SnSiGe2 (P-4m2), -2% uniaxial strain along [100] by PBE => E_strained − E_unstrained 3.154 meV/atom, axial stress under uniaxial loading (tensile positive) -1.857 GPa
bcc Fe (Im-3m), +3% biaxial strain in the (001) plane by SevenNet-l3i5 (machine-learned potential) => E_strained − E_unstrained 7.570 meV/atom, average in-plane stress (tensile positive) 3.830 GPa
GeSi₆ (No. 160), +1% (0001) biaxial strain by Tersoff (force field) => E_strained − E_unstrained 2.613 meV/atom, average in-plane stress (tensile positive) 2.038 GPa
ZnCd₃O₄ (No. 215), +1% (001) biaxial strain by PET-OMat-S+D3(BJ) (machine-learned potential) => E_strained − E_unstrained 0.614 meV/atom, average in-plane stress (tensile positive) 0.630 GPa
cubic K₂SiF₆, -1.6% strain applied along the [001] axis by BLYP => E_strained − E_unstrained 0.314 meV/atom, axial stress under uniaxial loading (tensile positive) -0.403 GPa
CoPt₂Ni₃ (No. 8), +1.6% (100) biaxial strain by MACE-MPA-0 (machine-learned potential) => E_strained − E_unstrained 4.776 meV/atom, average in-plane stress (tensile positive) 3.594 GPa
Sr₂HfZrO₆ (No. 87), +0.8% (001) biaxial strain by LDA => E_strained − E_unstrained 1.706 meV/atom, average in-plane stress (tensile positive) 2.536 GPa
W2SSe3, sheet, +1% biaxial strain in its plane by PBEsol => E_strained − E_unstrained 2.918 meV/atom, mean in-plane stress (σ_xx + σ_yy)/2 (negative in compression) 1.531 N/m
In₄GaP₄As (No. 8), +1% (001) biaxial strain by SevenNet-l3i5 (machine-learned potential) => E_strained − E_unstrained 1.722 meV/atom, average in-plane stress (tensile positive) 1.054 GPa
anatase-type ZrO2 (I41/amd), -3% biaxial strain in the (110) plane by PBEsol => E_strained − E_unstrained 14.21 meV/atom, average in-plane stress (tensile positive) -5.187 GPa
Hg4Zn4S5Se3 (Cm), +3% uniaxial strain along [100] by MACE-MPA-0 (machine-learned potential) => E_strained − E_unstrained 4.119 meV/atom, axial stress under uniaxial loading (tensile positive) 1.807 GPa
HfTiO₄ (No. 109), +0.75% (001) biaxial strain by SevenNet-0 (machine-learned potential) => E_strained − E_unstrained 1.247 meV/atom, average in-plane stress (tensile positive) 2.232 GPa
Cu₂O (No. 224), shear strain of +6.75% between the [001] and [110] directions by rigid-ion Morse (force field) => E_strained − E_unstrained 3.769 meV/atom, shear stress 1.435 GPa
Ge3SiO8 (P2/m), +2.4% biaxial strain in the (010) plane by PET-OMAD-S (machine-learned potential) => E_strained − E_unstrained 11.61 meV/atom, average in-plane stress (tensile positive) 8.069 GPa
Hg₂STe (No. 156), -1% (0001) biaxial strain by LDA => E_strained − E_unstrained 1.533 meV/atom, average in-plane stress (tensile positive) -0.829 GPa
In₂AlN₃ (No. 156), biaxially strained by +2% in the (101̄0) plane, cell otherwise fixed by PBEsol => E_strained − E_unstrained 11.48 meV/atom, average in-plane stress (tensile positive) 6.583 GPa
Fe₆CoPt (No. 123), +1.6% (100) biaxial strain by EAM (force field) => E_strained − E_unstrained 6.554 meV/atom, average in-plane stress (tensile positive) 5.489 GPa
W₃MoO₁₂ (No. 38), -1% strain applied along the [100] axis by PET-MAD-S 1.6 (machine-learned potential) => E_strained − E_unstrained 0.849 meV/atom, axial stress under uniaxial loading (tensile positive) -2.017 GPa
wurtzite SiGe (P63mc), +1.2% biaxial strain in the (0001) plane by r²SCAN => E_strained − E_unstrained 3.870 meV/atom, average in-plane stress (tensile positive) 2.510 GPa
Hg2SeTe (P3m1), -1.2% uniaxial strain along [11-20] by LDA => E_strained − E_unstrained 0.509 meV/atom, axial stress under uniaxial loading (tensile positive) -0.457 GPa
δ′-Ti₂N, +3% (001) biaxial strain by GFN1-xTB (tight binding) => E_strained − E_unstrained 11.87 meV/atom, average in-plane stress (tensile positive) 4.803 GPa
FeIr₃Sn₄ (No. 146), biaxially strained by +2.4% in the (0001) plane, cell otherwise fixed by RPBE (remark: not the ground state; doubtful: it includes the strain energy of another functional's geometry) => E_strained − E_unstrained -41.97 meV/atom
CdZn₃S₂Te₂ (No. 35), +2% (010) biaxial strain by PBEsol => E_strained − E_unstrained 5.608 meV/atom, average in-plane stress (tensile positive) 1.957 GPa
In6P5As (Cm), +2% uniaxial strain along [001], other dimensions held by GFN1-xTB (tight binding) => E_strained − E_unstrained 3.295 meV/atom, axial stress under uniaxial loading (tensile positive) 1.961 GPa
W₃Mo (No. 10), shear strain of +1.5% between the [001] and [010] directions by EAM (force field) => E_strained − E_unstrained 1.641 meV/atom, shear stress 2.209 GPa
ZnIn₂S₄ (No. 227), +1.6% strain along the [111] axis, no transverse cell relaxation by PET-OMAD-S (machine-learned potential) => E_strained − E_unstrained 2.199 meV/atom, axial stress under uniaxial loading (tensile positive) 2.068 GPa
WMoGe₂Si₂ (No. 65), shear strain of +1.5% between the [100] and [010] directions by PET-OMAD-S (machine-learned potential) => E_strained − E_unstrained 1.417 meV/atom, shear stress 2.185 GPa
orthorhombic YCrO₃, -1% (100) biaxial strain by MACE-MPA-0+D3(BJ) (machine-learned potential) (remark: not the ground state) => E_strained − E_unstrained 2.103 meV/atom, average in-plane stress (tensile positive) -3.027 GPa
L12 AgPt₃ (No. 221), -1.5% strain applied along the [001] axis by PET-OMat-S (machine-learned potential) => E_strained − E_unstrained 1.005 meV/atom, axial stress under uniaxial loading (tensile positive) -1.309 GPa
Ag5Ti2F13 (C2/m), +1.5% biaxial strain in the (001) plane by PET-MAD-S 1.6 (machine-learned potential) => E_strained − E_unstrained 1.459 meV/atom, average in-plane stress (tensile positive) 1.140 GPa
WS₂ (No. 194), +1.2% (0001) biaxial strain by GFN1-xTB (tight binding) => E_strained − E_unstrained 3.564 meV/atom, average in-plane stress (tensile positive) 2.731 GPa
Ti₅NbC₃N₃ (No. 156), -2% strain applied along the [11̄00] axis by MACE-MPA-0 (machine-learned potential) => E_strained − E_unstrained 5.875 meV/atom, axial stress under uniaxial loading (tensile positive) -9.448 GPa